Computed values

PBEsol run on trigonal InAl2P3 (P3m1) finished: volume = 22.0 Å³/atom